Relaxed structures from a DFT study of these cases:
- solid Ga(C5H15N2Si)3 (C5H15N2Si has SMILES CN(C)[N-][Si](C)(C)C); molecular crystal, hypothetical packing copied from the In analogue
- gaseous Ga(C5H15N2Si)3 (C5H15N2Si has SMILES CN(C)[N-][Si](C)(C)C); hypothetical packing copied from the In analogue

They can include metastable forms, forms that only their symmetry keeps from distorting, and reference structures, such as a clean host or a free molecule. Many lattices were held, and may come from another functional.

The crystal (Ga(C5H15N2Si)3), relaxed in rev-vdW-DF2 with the lattice free:
{"group": "P-1", "cell": {"a": 14.186, "b": 14.349, "c": 14.385, "alpha": 71.5, "beta": 72.41, "gamma": 72.51}, "sites": [["C", "2i", 0.0458, 0.6147, 0.4], ["C", "2i", 0.0661, 0.1539, 0.084], ["C", "2i", 0.0679, 0.8694, 0.1561], ["C", "2i", 0.0715, 0.6031, 0.6831], ["C", "2i", 0.0897, 0.1753, 0.8239], ["C", "2i", 0.099, 0.9207, 0.4178], ["C", "2i", 0.1014, 0.4248, 0.8669], ["C", "2i", 0.1217, 0.6769, 0.8882], ["C", "2i", 0.1403, 0.862, 0.5809], ["C", "2i", 0.142, 0.8927, 0.8667], ["C", "2i", 0.1449, 0.1874, 0.3817], ["C", "2i", 0.1456, 0.458, 0.3618], ["C", "2i", 0.1841, 0.0893, 0.5908], ["C", "2i", 0.1847, 0.3828, 0.1084], ["C", "2i", 0.1981, 0.4, 0.6523], ["C", "2i", 0.3083, 0.0749, 0.1779], ["C", "2i", 0.3113, 0.6454, 0.4169], ["C", "2i", 0.3271, 0.9152, 0.1442], ["C", "2i", 0.3402, 0.6892, 0.9876], ["C", "2i", 0.3459, 0.6303, 0.1626], ["C", "2i", 0.352, 0.6166, 0.6724], ["C", "2i", 0.365, 0.1054, 0.4117], ["C", "2i", 0.3764, 0.4343, 0.9555], ["C", "2i", 0.3802, 0.3545, 0.1773], ["C", "2i", 0.3812, 0.1576, 0.8867], ["C", "2i", 0.3902, 0.1306, 0.6786], ["C", "2i", 0.4049, 0.8213, 0.6218], ["C", "2i", 0.4233, 0.9474, 0.8556], ["C", "2i", 0.4347, 0.362, 0.4397], ["C", "2i", 0.4854, 0.6514, 0.3334], ["Ga", "2i", 0.1176, 0.6298, 0.1441], ["Ga", "2i", 0.3509, 0.8764, 0.3817], ["H", "2i", 0.0154, 0.6474, 0.7339], ["H", "2i", 0.021, 0.9112, 0.4538], ["H", "2i", 0.0242, 0.9362, 0.1849], ["H", "2i", 0.0279, 0.3309, 0.6012], ["H", "2i", 0.0377, 0.4638, 0.9175], ["H", "2i", 0.0502, 0.6297, 0.6099], ["H", "2i", 0.0542, 0.5838, 0.4783], ["H", "2i", 0.0624, 0.8513, 0.6156], ["H", "2i", 0.0638, 0.1283, 0.1656], ["H", "2i", 0.0722, 0.6227, 0.9232], ["H", "2i", 0.0796, 0.2386, 0.7567], ["H", "2i", 0.0837, 0.1585, 0.3763], ["H", "2i", 0.0915, 0.8072, 0.2205], ["H", "2i", 0.0973, 0.9844, 0.3505], ["H", "2i", 0.1052, 0.0887, 0.0512], ["H", "2i", 0.1064, 0.0769, 0.6214], ["H", "2i", 0.1071, 0.6559, 0.3552], ["H", "2i", 0.1088, 0.2496, 0.4193], ["H", "2i", 0.1107, 0.343, 0.9], ["H", "2i", 0.112, 0.2114, 0.051], ["H", "2i", 0.1194, 0.9519, 0.908], ["H", "2i", 0.1265, 0.6977, 0.8065], ["H", "2i", 0.1272, 0.929, 0.7909], ["H", "2i", 0.1324, 0.1062, 0.799], ["H", "2i", 0.1342, 0.1925, 0.8647], ["H", "2i", 0.1354, 0.3808, 0.1842], ["H", "2i", 0.1369, 0.8872, 0.1004], ["H", "2i", 0.1382, 0.4266, 0.053], ["H", "2i", 0.1457, 0.851, 0.3931], ["H", "2i", 0.1457, 0.6201, 0.671], ["H", "2i", 0.147, 0.3974, 0.3299], ["H", "2i", 0.1528, 0.4255, 0.4405], ["H", "2i", 0.1666, 0.8839, 0.6338], ["H", "2i", 0.1707, 0.4456, 0.8657], ["H", "2i", 0.1822, 0.1648, 0.5967], ["H", "2i", 0.1846, 0.2191, 0.3045], ["H", "2i", 0.1901, 0.4198, 0.5741], ["H", "2i", 0.1902, 0.7891, 0.5676], ["H", "2i", 0.1981, 0.6379, 0.9007], ["H", "2i", 0.2106, 0.3049, 0.0993], ["H", "2i", 0.2121, 0.4915, 0.3181], ["H", "2i", 0.2153, 0.3172, 0.6793], ["H", "2i", 0.2245, 0.8617, 0.8576], ["H", "2i", 0.2335, 0.0334, 0.6389], ["H", "2i", 0.242, 0.0653, 0.2424], ["H", "2i", 0.2554, 0.6448, 0.4892], ["H", "2i", 0.2642, 0.8921, 0.2087], ["H", "2i", 0.2647, 0.4261, 0.6501], ["H", "2i", 0.2728, 0.6553, 0.6979], ["H", "2i", 0.2745, 0.7534, 0.9996], ["H", "2i", 0.2778, 0.6881, 0.1877], ["H", "2i", 0.2797, 0.7095, 0.3581], ["H", "2i", 0.2805, 0.1141, 0.1087], ["H", "2i", 0.2951, 0.9565, 0.0776], ["H", "2i", 0.3012, 0.152, 0.918], ["H", "2i", 0.3075, 0.1366, 0.7015], ["H", "2i", 0.3221, 0.5746, 0.3964], ["H", "2i", 0.3234, 0.8553, 0.6437], ["H", "2i", 0.332, 0.4777, 0.8982], ["H", "2i", 0.3371, 0.3424, 0.2563], ["H", "2i", 0.3386, 0.6656, 0.9224], ["H", "2i", 0.3411, 0.951, 0.8845], ["H", "2i", 0.3498, 0.1218, 0.1904], ["H", "2i", 0.3517, 0.5626, 0.2257], ["H", "2i", 0.3522, 0.5549, 0.6422], ["H", "2i", 0.3639, 0.1811, 0.416], ["H", "2i", 0.3819, 0.238, 0.8528], ["H", "2i", 0.3826, 0.3129, 0.4876], ["H", "2i", 0.3828, 0.8465, 0.1287], ["H", "2i", 0.3851, 0.5826, 0.7392], ["H", "2i", 0.4009, 0.1001, 0.3336], ["H", "2i", 0.4031, 0.3558, 0.9478], ["H", "2i", 0.4033, 0.2061, 0.6364], ["H", "2i", 0.4108, 0.715, 0.9705], ["H", "2i", 0.4137, 0.6608, 0.1439], ["H", "2i", 0.4143, 0.0503, 0.4605], ["H", "2i", 0.4148, 0.2796, 0.1612], ["H", "2i", 0.4155, 0.393, 0.3653], ["H", "2i", 0.4191, 0.1303, 0.9501], ["H", "2i", 0.4205, 0.4254, 0.4735], ["H", "2i", 0.4219, 0.0805, 0.6267], ["H", "2i", 0.4368, 0.7995, 0.6889], ["H", "2i", 0.442, 0.8801, 0.566], ["H", "2i", 0.4424, 0.3456, 0.655], ["H", "2i", 0.4427, 0.3892, 0.1695], ["H", "2i", 0.4436, 0.4653, 0.9392], ["H", "2i", 0.4522, 0.8986, 0.8027], ["H", "2i", 0.46, 0.9115, 0.9198], ["H", "2i", 0.4656, 0.7156, 0.2694], ["H", "2i", 0.4958, 0.5802, 0.3137], ["N", "2i", 0.0068, 0.8418, 0.1085], ["N", "2i", 0.0288, 0.5696, 0.2604], ["N", "2i", 0.0498, 0.5322, 0.3595], ["N", "2i", 0.0648, 0.7577, 0.0655], ["N", "2i", 0.1399, 0.9422, 0.4882], ["N", "2i", 0.2381, 0.9659, 0.4409], ["N", "2i", 0.2528, 0.5597, 0.1005], ["N", "2i", 0.3391, 0.6039, 0.0758], ["N", "2i", 0.3767, 0.9787, 0.1654], ["N", "2i", 0.392, 0.7438, 0.4598], ["N", "2i", 0.4072, 0.6547, 0.426], ["N", "2i", 0.4241, 0.9249, 0.2491], ["Si", "2i", 0.0667, 0.7933, 0.9371], ["Si", "2i", 0.0821, 0.4632, 0.7349], ["Si", "2i", 0.2326, 0.084, 0.455], ["Si", "2i", 0.2978, 0.436, 0.0867], ["Si", "2i", 0.4276, 0.7062, 0.5751], ["Si", "2i", 0.4459, 0.0783, 0.7928]]}

A free molecule (15 C, 1 Ga, 45 H, 6 N and 3 Si atoms), relaxed in rev-vdW-DF2:
70
pbc="F F F"
H -3.66 -1.283 -0.195
H -4.354 -0.82 1.392
H -2.679 -1.466 1.298
H -1.958 0.72 2.469
H -3.682 1.228 2.428
H -2.432 2.251 1.665
H 0.579 -3.836 -0.174
H -0.757 -4.417 -1.219
H -1.067 -3.142 0.009
H -1.93 -1.704 -1.954
H -1.506 -3.068 -3.047
H -0.794 -1.452 -3.319
H -0.621 -1.002 3.7
H 0.513 -2.365 3.964
H -0.394 -2.238 2.418
H 1.914 -2.279 1.261
H 2.654 -2.349 2.898
H 3.089 -1.027 1.778
H 0.132 2.3 -2.151
H -0.858 2.278 -3.625
H -0.199 0.756 -2.979
H -3.266 -0.175 -3.188
H -3.897 1.458 -3.511
H -4.459 0.559 -2.084
H -3.679 3.178 -0.5
H -3.078 3.839 -2.038
H -2.013 3.809 -0.615
H 3.612 -2.777 -0.325
H 4.326 -2.667 -1.952
H 2.877 -3.662 -1.687
H 2.476 1.229 -1.514
H 4.068 0.443 -1.522
H 3.056 0.376 -0.06
H 1.682 -2.032 -4.114
H 3.189 -1.087 -4.124
H 1.625 -0.249 -4.029
H -0.799 2.202 3.921
H 0.675 3.035 4.468
H 0.486 1.292 4.758
H 3.334 1.064 3.411
H 3.258 2.82 3.131
H 3.583 1.723 1.77
H 1.267 2.88 0.177
H 0.863 4.016 1.481
H -0.393 2.942 0.821
N -2.966 0.532 0.589
N 0.029 -2.539 -1.726
N 1.21 -0.849 2.691
N -1.815 0.556 -0.281
N 0.681 -1.407 -1.114
N 0.71 0.148 1.777
Ga -0.164 -0.271 0.147
C -3.438 -0.829 0.781
C -2.741 1.214 1.857
C -0.323 -3.533 -0.726
C -1.115 -2.167 -2.549
C 0.121 -1.655 3.219
C 2.268 -1.672 2.12
C -0.635 1.726 -2.697
C -3.578 0.767 -2.712
C -2.794 3.248 -1.151
C 3.374 -2.722 -1.398
C 3.032 0.344 -1.159
C 2.175 -1.142 -3.694
C 0.291 2.098 4.033
C 3.004 1.837 2.699
C 0.67 3 1.097
Si -2.206 1.538 -1.677
Si 2.277 -1.25 -1.817
Si 1.148 1.727 2.397
